Simulation summary

Q: What does PBEsol+DMFT give for substitutional zinc on the iridium site (ZnIr) in IrCo$_3$Ag$_3$Cu [P$\bar{4}$m2] (1 in 4)?
A: The highest long-lived on-site d-electron moment in the paramagnetic (PM) phase is 1.673 μB and the largest instantaneous d-shell magnetic moment is 1.884 μB.

Task: estimate the PBEsol+DMFT result for Ge substituting for Al (12-fold site) in Mn2CoAl3 [P4/mmm] (1 in 12).
Answer: highest long-lived on-site d-electron moment in the paramagnetic (PM) phase 2.174 μB and largest instantaneous d-shell magnetic moment 2.708 μB

Q: What does PBEsol+DMFT give for a neutral Ta-on-Ti antisite in Ba2TiTaO6 [Fm-3m] (40-atom cell)?
A: The highest long-lived on-site d-electron moment in the paramagnetic (PM) phase is 0.320 μB and the largest instantaneous d-shell magnetic moment is 1.329 μB.

Q: What does PBEsol+DMFT give for Ti$_2$TaSi$_6$ [C222]?
A: The highest long-lived on-site d-electron moment in the paramagnetic (PM) phase is 0.074 μB, the largest instantaneous d-shell magnetic moment is 1.631 μB and the quasiparticle mass renormalisation is 1.070.

Q: What does PBEsol+DMFT give for CuNiIrS$_4$ [Imma]?
A: The highest long-lived on-site d-electron moment in the paramagnetic (PM) phase is 0.146 μB and the largest instantaneous d-shell magnetic moment is 1.129 μB.

Q: What does PBEsol+DMFT give for substitutional aluminum on the zinc site (AlZn) in Y$_2$Co$_2$Zn [P4/mbm] (1 in 6)?
A: The highest long-lived on-site d-electron moment in the paramagnetic (PM) phase is 0.332 μB and the largest instantaneous d-shell magnetic moment is 1.454 μB.

Task: estimate the PBEsol+DMFT result for NiF$_4$ [P$\bar{1}$].
Answer: highest long-lived on-site d-electron moment in the paramagnetic (PM) phase 1.932 μB and largest instantaneous d-shell magnetic moment 1.949 μB

Q: What does PBEsol+DMFT give for a (110) slab of TiCo$_2$Si (about 8 Å thick, with Rh for the outermost Co)?
A: The highest long-lived on-site d-electron moment in the paramagnetic (PM) phase is 0.363 μB, the largest instantaneous d-shell magnetic moment is 1.560 μB and the quasiparticle mass renormalisation is 1.427.